DFT results

Q: What does DFT (r2SCAN) give for Mg7Rh3 in C2/m, #12?
A: The bulk modulus is 75 GPa.

Q: What does r2SCAN shifted to the HSE06 gap give for CeHfTi2O8 in I-4, #82?
A: The refractive index at 589 nm (across c) is 2.40 and the refractive index at 589 nm (along c) is 2.29.

Task: estimate the DFT (r2SCAN) result for Hf4CoNi in I422, #97.
Answer: plasma frequency 2.38 eV, rms Fermi velocity 2.57 ×10⁵ m/s, resistivity times mean free path 24.1 ×10⁻¹⁶ Ω m², lowest plasma frequency 2.28 eV, highest plasma frequency 2.56 eV and resistivity times mean free path along best axis 20.3 ×10⁻¹⁶ Ω m²

Q: What does DFT (r2SCAN) give for CsRhMo2O8 in P-3m1?
A: The electron density of states mass is 13 m_e, the effective density of conduction states at 300 K is 1.1e+21 per cm³, the distance to the next conduction band is 0.07 eV, the hole mass is 2.6 m_e, the hole density of states mass is 7.7 m_e and the effective density of valence states at 300 K is 5.4e+20 per cm³.

Q: What does DFT (r2SCAN) give for Sc5Sb4As in I4/mmm?
A: The nearest neighbours (Sc–As) is 2.72 Å and the nearest neighbours (Sc–Sb) is 2.88 Å.

Q: What does r2SCAN + SOC give for SrAuScTe3 in P21/m?
A: The valence spin splitting is 0.00 meV, the valence spin splitting coefficient α is 0.00 eV Å, the conduction spin splitting is 0.00 meV and the conduction spin splitting coefficient α is 0.00 eV Å.

Q: What does DFT (r2SCAN) give for Co3Rh2 in I4/mmm?
A: The net moment is 1.61 μB per atom.

Task: estimate the r2SCAN+rVV10 result for RhS2Br12 in R-3m, #166.
Answer: field gradient Vzz (Rh) 6.80 ×10²¹ V/m², field gradient's asymmetry (Rh) 0.00, field gradient Vzz (S) -10.1 ×10²¹ V/m², field gradient's asymmetry (S) 0.00, quadrupole coupling size (S) 16.9 MHz and highest NQR line (S) 8.44 MHz

Task: estimate the DFT (r2SCAN) result for Y2ScSe3 in Immm, #71.
Answer: field gradient Vzz (Y) -0.99 ×10²¹ V/m², field gradient's asymmetry (Y) 0.21, field gradient Vzz (Sc) 1.06 ×10²¹ V/m², field gradient's asymmetry (Sc) 0.13, quadrupole coupling size (Sc) 5.63 MHz and highest NQR line (Sc) 1.20 MHz

Q: What does DFT (r2SCAN) give for Y2Zn6Sn3 in P-62m, #189?
A: The electrons per atom (filled shells, Sn 5p) is 3.7 and the band centre from the Fermi level (filled shells, Sn 5p) is -3.30 eV.

Q: What does DFT (r2SCAN) give for MgNbMn4 in F-43m, #216?
A: The mean Bader basin volume (Mg) is 5.5 Å³, the mean Bader basin volume (Nb) is 18.6 Å³ and the mean Bader basin volume (Mn) is 15.8 Å³.

Q: What does r2SCAN+rVV10 give for Rb4La3BiS8 in R-3m, #166?
A: The mean Bader basin volume (Rb) is 28.3 Å³, the mean Bader basin volume (La) is 21.5 Å³, the mean Bader basin volume (Bi) is 23.0 Å³ and the mean Bader basin volume (S) is 34.6 Å³.

Task: estimate the DFT (r2SCAN) result for Gd3Y13O24 in P1, #1.
Answer: elastic constant (C45) 9.3 GPa, elastic constant (C46) 0.0 GPa and elastic constant (C56) 0.0 GPa

Task: estimate the DFT (r2SCAN) result for BaGe7P12 in R-3, #148.
Answer: distance to the next valence band 0.45 eV

Q: What does r2SCAN+rVV10 give for ZrSeSBr2 in P-1, #2?
A: The mean Bader charge (Zr) is 2.09 e, the mean Bader charge (Se) is -0.26 e, the mean Bader charge (S) is -0.61 e and the mean Bader charge (Br) is -0.61 e.

Q: What does DFT (r2SCAN) give for Mo3Rh2Ir3 in Immm, #71?
A: The colour CIELAB (L*) is 87, the colour CIELAB (a*) is -1, the colour CIELAB (b*) is 2 and the colour CIELAB (C*) is 2.

Q: What does r2SCAN+U shifted to the HSE06 gap give for Na2CuFeO4 in P2/m, #10?
A: The refractive index at long wavelengths is 2.25, the electronic permittivity is 5.05, the refractive index at 589 nm is 2.54, the birefringence at long wavelengths is 0.340, the birefringence at 589 nm is 0.557 and the onset of direct absorption at 1 per μm is 2.55 eV.

Q: What does DFT (r2SCAN) give for Mg2ZrPd8 in C2/m, #12?
A: The field gradient Vzz (Mg) is -0.43 ×10²¹ V/m², the field gradient's asymmetry (Mg) is 0.55, the quadrupole coupling size (Mg) is 2.05 MHz, the highest NQR line (Mg) is 0.582 MHz, the field gradient Vzz (Zr) is 0.91 ×10²¹ V/m² and the field gradient's asymmetry (Zr) is 0.94.

Q: What does DFT (r2SCAN) give for IrPd4Pt4 in I4/mmm, #139?
A: The resistivity times mean free path along worst axis is 6.63 ×10⁻¹⁶ Ω m² and the spin polarisation of current is 9 %.

Q: What does DFT (r2SCAN) give for Cu2HgSiTeS3 in Cm, #8?
A: The electrons per atom (filled shells, Cu 3d) is 9.8, the band centre from the valence band top (filled shells, Cu 3d) is -1.86 eV, the electrons per atom (filled shells, Hg 5d) is 10, the band centre from the valence band top (filled shells, Hg 5d) is -7.35 eV, the electrons per atom (filled shells, Si 3p) is 2.3 and the electrons per atom (filled shells, Te 5s) is 1.8.

Task: estimate the DFT (r2SCAN) result for ScZnSn in P6_3/mmc, #194.
Answer: width of hyperbolic range 0.00 eV and mean interband ε2 from 800 to 2500 nm 34

Q: What does r2SCAN+rVV10 give for C9H7BrN2O4 in P21?
A: The electron mass (along b) is 9.7 m_e.

Task: estimate the DFT (r2SCAN) result for Hf2Rh5Ir in Pbam, #55.
Answer: unscreened plasma energy of free electrons 5.27 eV, least unscreened plasma energy over polarisations 5.08 eV, lowest plasmon 10.32 eV, plasmonic quality −ε1/ε2 at 633 nm 0.50, sunlight absorbed by an opaque piece 37 % and daylight through a 10 nm film 32 %

Q: What does hybrid DFT (HSE06) give for UTeO6 in P21/c?
A: The theoretical least direct gap is 3.30 eV, the theoretical band gap with spin-orbit coupling is 3.03 eV and the theoretical least direct gap with spin-orbit coupling is 3.09 eV.